DFT results

| formula | symmetry | system | functional | remark | result |
|---|---|---|---|---|---|
| Mn1 Nb1 O6 Sr2(101) surface | I4/m | SrO termination above O and, on the other side, O termination above Mn | r2SCAN | - | surface energy averaged over both terminations 1.55 J/m²; mean surface stress (f_xx + f_yy)/2 (tension positive) -0.6 N/m |
| chalcopyrite AgGaTe₂(001) surface | - | a half-occupied layer of Te termination above AgGa, from the bulk band edges | HSE06 | - | electron affinity χ 3.74 eV |
| AgAl0.233Sc0.767O2 | R-3m | random alloy | r2SCAN | - | mean nearest-neighbor Al–O bond distance 1.95 Å; mean nearest-neighbor Sc–O bond distance 2.11 Å |
| alpha-quartz GeO2 | P3121 | interstitial Ge, in the growth that favours it most | r²SCAN with HSE06 band edges | further charges may be stable | defect formation energy of the +4 charge state for E_F at the valence band edge -6.88 eV; defect formation energy of the +3 charge state for E_F at the valence band edge -5.20 eV; defect formation energy of the +2 charge state for E_F at the valence band edge -4.14 eV; defect formation energy of the 0 charge state for E_F at the valence band edge 3.40 eV |